When Hg2Ge2As3P in C2 is calculated with r²SCAN+rVV10, the average on-site IFC (Hg) is 79 N/m, the average on-site IFC (Ge) is 178 N/m, the average on-site IFC (As) is 157 N/m and the average on-site IFC (P) is 167 N/m.
When CaBi2S4 in Pnma is calculated with r²SCAN+rVV10, the average on-site IFC (Ca) is 61 N/m, the average on-site IFC (Bi) is 104 N/m and the average on-site IFC (S) is 82 N/m.
When CrSn(PO4)2 in P21/m is calculated with r²SCAN+U, the average on-site IFC (Cr) is 198 N/m, the average on-site IFC (Sn) is 410 N/m, the average on-site IFC (P) is 994 N/m and the average on-site IFC (O) is 349 N/m.
When α-gallium(III) fluoride is calculated with r²SCAN, the average on-site IFC (Ga) is 362 N/m and the average on-site IFC (F) is 156 N/m.
We ran r²SCAN on antifluorite sodium monoxide and found that its average on-site IFC (Na) is 67 N/m and its average on-site IFC (O) is 94 N/m.
We ran r²SCAN on ZnAlCrS4 in Imma and found that its average on-site IFC (Zn) is 106 N/m, its average on-site IFC (Al) is 144 N/m, its average on-site IFC (Cr) is 205 N/m and its average on-site IFC (S) is 161 N/m.
When BaLu2O4 in Pnma is calculated with r²SCAN, the average on-site IFC (Ba) is 133 N/m, the average on-site IFC (Lu) is 231 N/m and the average on-site IFC (O) is 144 N/m.
When GaZrSbO6 in P42nm is calculated with r²SCAN, the average on-site IFC (Ga) is 228 N/m, the average on-site IFC (Zr) is 344 N/m, the average on-site IFC (Sb) is 566 N/m and the average on-site IFC (O) is 231 N/m.
We ran r²SCAN on BiMg2ZrO6 in R3 and found that its average on-site IFC (Bi) is 270 N/m, its average on-site IFC (Mg) is 157 N/m, its average on-site IFC (Zr) is 319 N/m and its average on-site IFC (O) is 165 N/m.
We ran r²SCAN on ScNi5 in P6/mmm and found that its average on-site IFC (Sc) is 74 N/m and its average on-site IFC (Ni) is 170 N/m.
We ran r²SCAN+U on LiBaMnO3 in Cmcm and found that its average on-site IFC (Li) is 63 N/m, its average on-site IFC (Ba) is 94 N/m, its average on-site IFC (Mn) is 339 N/m and its average on-site IFC (O) is 151 N/m.
We ran r²SCAN+rVV10 on HgC4N2H4Cl2 in Imma and found that its average on-site IFC (Hg) is 86 N/m, its average on-site IFC (C) is 820 N/m, its average on-site IFC (N) is 614 N/m, its average on-site IFC (H) is 232 N/m and its average on-site IFC (Cl) is 46 N/m.